Within r2SCAN+rVV10, Ba$_4$ZnBi$_8$ (space group Pmm2) is found to have a bare plasma frequency ω$_{pl}$ of 3.59 eV, a root mean square (RMS) electron velocity on the Fermi surface of 7.49 ×10⁵ m/s, a ρ$_{0λ}$ product of 31.4 ×10⁻¹⁶ Ω m², a minimum plasma frequency of 0.89 eV, a largest intraband plasma frequency of 4.62 eV and a product of resistivity and electron mean free path along the most favourable axis of 19.9 ×10⁻¹⁶ Ω m².

Within r2SCAN+U, AgPuO4 (space group C2/m) is found to have a bare plasma frequency ω$_{pl}$ of 1.14 eV, a root mean square (RMS) electron velocity on the Fermi surface of 2.22 ×10⁵ m/s, a ρ$_{0λ}$ product of 89.2 ×10⁻¹⁶ Ω m², a minimum plasma frequency of 0.65 eV, a largest intraband plasma frequency of 1.61 eV and a product of resistivity and electron mean free path along the most favourable axis of 51.3 ×10⁻¹⁶ Ω m².